Simulation summary

formula; case; functional; remark; result
substrate-free HfO2 film 4 cation layers thick, cut parallel to the (-111) plane of the monoclinic P21/c crystal; pristine surface; r2SCAN+rVV10; not checked against measurements; "ECN of cation layer 1 from each surface, averaged over the two sides 5.8; ECN of cation layer 2 from each surface, averaged over the two sides 6.8"
a free-standing (112) film of 8 cation layers cut from tetragonal (P42/nmc) ZrO2; indexed on a 3.6 × 3.6 × 5.2 Å cell, with 3 HCl taken up on each face per 37 Å² cell; r2SCAN+rVV10; "not checked against measurements; it may have no barrier to the lower form; only metastable"; "ECN of cation layer 1 from each surface, averaged over the two sides 6.3; ECN of cation layer 2 from each surface, averaged over the two sides 6.5; ECN of cation layer 3 from each surface, averaged over the two sides 6.1; ECN of cation layer 4 from each surface, averaged over the two sides 6.4"
8-cation-layer free-standing (100) slab of α-PbO2-structured TiO2 (Pbcn); bare slab, Miller indices for a 4.5 × 5.5 × 4.9 Å cell; r2SCAN+rVV10; not checked against measurements; "ECN of cation layer 1 from each surface, averaged over the two sides 4.5; ECN of cation layer 2 from each surface, averaged over the two sides 5.8; ECN of cation layer 3 from each surface, averaged over the two sides 5.65; ECN of cation layer 4 from each surface, averaged over the two sides 5.6"
isolated slab with 6 metal-atom layers built from bulk P42/nmc Hf0.5Zr0.5O2 in the (001) orientation; hkl relative to a 3.6 Å × 3.6 Å × 5.2 Å cell, alternating Hf and Zr cation planes, each surface covered with 4 H2O per 26 Å² cell; r2SCAN+rVV10; "not checked against measurements; the film left that phase as it relaxed, and what it became depends on the search"; "ECN of cation layer 1 from each surface, averaged over the two sides 6.6; ECN of cation layer 2 from each surface, averaged over the two sides 6.7; ECN of cation layer 3 from each surface, averaged over the two sides 6.8"